Simulation summary

| Compound | System | Method | Remark | Result |
|---|---|---|---|---|
| elementary step CH₃CH(CH₃)OH* → CH₃CH(CH₃)O* + H* on Br-covered Mo(110) with 5.3 preadsorbed Br atoms per nm² | 1.12 nm² cell | harmonic transition-state theory on rev-vdW-DF2 | this method missed its lab check on clean surfaces' barriers; the layer rearranges into a higher form than its reference, and a lower one may exist; may be too fast, as any rise to the separated fragments isn't counted | log10 of the forward rate coefficient in s⁻¹ at 200 °C 10.4; log10 of the forward rate coefficient in s⁻¹ at 300 °C 10.9; log10 of the forward rate coefficient in s⁻¹ at 400 °C 11.3 |
| the reaction cyclo[CCCH2CH2CCH(O)CH2CH2]* → cyclo[CCCH2CH2CH(O)CCH2CH]* + H* on Ir(100) | - | harmonic transition-state theory on r2SCAN+rVV10//rev-vdW-DF2 | the same calculation in rev-vdW-DF2 missed its lab check on barriers | log10 of the forward rate coefficient in s⁻¹ at 200 °C 7.9; log10 of the forward rate coefficient in s⁻¹ at 300 °C 8.8; log10 of the forward rate coefficient in s⁻¹ at 400 °C 9.5; log10 of the reverse rate constant in s⁻¹ at 300 °C, per site at unit coverages 4.7 |